surface step SiI* + H* → HI* + Si* over Si-terminated WSi2(112) (tetragonal phase) | harmonic transition-state theory on r²SCAN+rVV10//rev-vdW-DF2 (remark: the same calculation in rev-vdW-DF2 missed its lab check on barriers; only an estimate, as no saddle converged) | log10 of the forward rate constant in s⁻¹ at 200 °C, per site at unit coverages: -2.6 | log10 of the forward rate constant in s⁻¹ at 300 °C, per site at unit coverages: 0.4 | log10 of the forward rate constant in s⁻¹ at 400 °C, per site at unit coverages: 2.5 | log10 of the reverse rate constant in s⁻¹ at 300 °C, per site at unit coverages: 12.7
polar orthorhombic ZrO2 with both Sn substitution (3.12% of cation sites) and uncompensated O-site vacancies (3.12% of O sites), fully relaxed, one Zr31SnO62 SQS, uniform shift-across (SA) switching path through Pbcm, O passing through the cation planes | r2SCAN meta-GGA (remark: not checked against measurements) | barrier height for polarization switching: 131.4 meV per formula unit | E_reversed − E_initial (dopants fixed in place): 14.7 meV per formula unit | switched charge density along c divided by two (P_s): 67.9 μC/cm2
detachment of CH2CHCH2 from surface-bound Al(CH2CHCH2), with both CH2CHCH2 and Al staying adsorbed, on Al/Ir-terminated IrAl(110) | harmonic transition-state theory on RPBE//rev-vdW-DF2 | base-10 logarithm of the forward reaction rate constant in s⁻¹ at 200 °C: 3.9 | base-10 logarithm of the forward reaction rate constant in s⁻¹ at 300 °C: 5.4 | base-10 logarithm of the forward reaction rate constant in s⁻¹ at 400 °C: 6.5 | log10 of the reverse rate constant in s⁻¹ at 300 °C, per site at unit coverages: 4.6
monoclinic HfO2(001) (aminated, bridging NH2: 3.8 nm⁻², bridging OH: 3.8 nm⁻²), butanethiol adsorbed, 1.06 nm² supercell | transition-state theory on rev-vdW-DF2//r²SCAN+rVV10 (remark: not checked against measurements; the slab has a lower form) | Arrhenius desorption activation energy of the intact molecule at 250 °C: 0.58 eV | log10[k_des,mol (s⁻¹)] at 150 °C: 10.8 | log10[k_des,mol (s⁻¹)] at 250 °C: 12.2 | log10[k_des,mol (s⁻¹)] at 350 °C: 13.0
ZnInGaO4 (R3m, No. 160), substitutional Ca on the Zn site (CaZn), ordered structure, neutral defects, concentration 1 × 10²⁰ cm⁻³, directionally averaged | r²SCAN + T-matrix and Boltzmann transport (remark: this method missed its lab check; the real, disordered material conducts heat much less well) | κ_L (300 K, defect mass perturbation only): 24.1 W/m·K | lattice thermal conductivity κ_L at 300 K including only the force-constant perturbation of the defect: 21.6 W/m·K
gas-phase reaction SiH(NMe2)3 + NH3 → Si(NH2)(NMe2)3 + H2 | transition-state theory on r²SCAN-D4//PBE0-D3(BJ) (remark: not checked against measurements; the barrier from the reactants' complex may be much higher) | lg(k′/s⁻¹) at 200 °C and 100 Pa coreactant partial pressure, pseudo-first-order: -15.2 | lg(k′/s⁻¹) at 300 °C and 100 Pa coreactant partial pressure, pseudo-first-order: -12.2 | lg(k′/s⁻¹) at 400 °C and 100 Pa coreactant partial pressure, pseudo-first-order: -10.0
alpha-Al2O3, substitutional Y on the Al site (YAl), charge +1, spin 1/2, about C1 symmetry, nucleus: Al with 5 O at 1.79 to 2.00 Å, 2.34 Å from the atom with the most spin | DD-PBE0 on HSE06 geometries | integrated spin magnetization in the atom's Voronoi volume: -0.004 electrons
ferroelectric Pca2_1 Hf0.5Zr0.5O2(001) film sandwiched between Nb-terminated NbN(111) electrodes under short-circuit conditions, 8-cation-layer ordered-alloy film, NaCl-type NbN coherently strained to it, single domain, atomically abrupt interfaces, cubic fluorite as the polarization reference | spin-polarized r²SCAN+rVV10 on geometries relaxed without spin (remark: the same calculation in HSE06 missed its lab check; an electrode reconstructed) | electron Schottky barrier height with polarization pointing away from the interface: 0.93 eV | electron SBH at the interface on the head side of the polarization vector: 0.33 eV | Schottky barrier for holes Φ_Bp (P away from the contact): 3.66 eV | hole Schottky barrier height with polarization pointing toward the interface: 4.27 eV